DFT (PBEsol) predicts that FeNi (R-3m, #166) has a D(E) averaged from about 0.2 eV below to about 0.2 eV above E_F of 0.911 states/eV per atom, an average Fermi velocity of 3.434 10⁵ m/s, a spin polarisation near the Fermi level of -45.78 % and a highest spin magnetic moment among all atomic sites of 2.379 Bohr magnetons. Measurements on Fe0.5Ni0.5 (alloy, Fm-3m) find an ordered moment of 2.54 μB (single crystal, for Fe, 300 K, disordered, neutron scattering).